Calculated properties

1. Sc4Zr2Pd5Pt in C2/m: r2SCAN meta-GGA mean distance from Pt to its 9 nearest neighbours 2.949 Å, mean distance from Pd to its 9 nearest neighbours 2.866 Å